DFT results

interstitial F segregated to the tetragonal MoSi$_{2}$(110)/TiN(111) interface with N termination of the TiN, solute coverage 1 atom per 0.71 nm², 4:9 coincidence cell, 0.1° rotation, TiN strained 0.9% and 0.6% by r2SCAN meta-GGA (remark: not checked against measurements; an idealized interface, with no sites tried inside the TiN; the fracture surfaces are metastable) => free-surface segregation energy from an interstitial site in bulk MoSi2 (negative if bound) (solute on the TiN fracture surface) -6.37 eV
interstitial O at the coincidence interface of tetragonal MoSi2(110) with Ti(0001), 1 solute per 0.71 nm², 4:9 surface unit cell match, twist angle 0.1°, Ti strain 2.8% and 2.5% by r2SCAN meta-GGA (remark: not checked against measurements; an idealized interface, with no sites tried inside the Ti; the conductor would break within itself first) => free-surface segregation energy from an interstitial site in bulk MoSi2 (negative if bound) (solute on the Ti fracture surface) -7.36 eV